Computed values

formula; system; functional; remark; result
(benzene)(1,3-cyclohexadiene)ruthenium adsorbed on Mo(110), with half a layer of O in threefold hollows (2×1); molecularly adsorbed at 0.89 per nm²; r²SCAN+rVV10; "partly dissociated, with a bond stretched by over 18%; at best metastable, as a reacted form is lower in r2SCAN+rVV10"; "shortest bond from adsorbate Ru to surface Mo 2.72 Å; shortest bond from adsorbate C to surface Mo 2.31 Å; shortest bond from adsorbate Ru to surface O 2.19 Å; largest change in Ru-C bond length on adsorption 1.806 Å; largest change in C-C bond length on adsorption -0.061 Å; largest change in C-H bond length on adsorption 0.016 Å"
Ru(EtCp)2 adsorbed on bare β-Mo2N(001); molecularly adsorbed at 0.69 per nm²; rev-vdW-DF2; "partly dissociated, with a bond stretched by over 18%; the surface is metastable, as it has a lower form"; shortest bond from adsorbate Ru to surface Mo 2.67 Å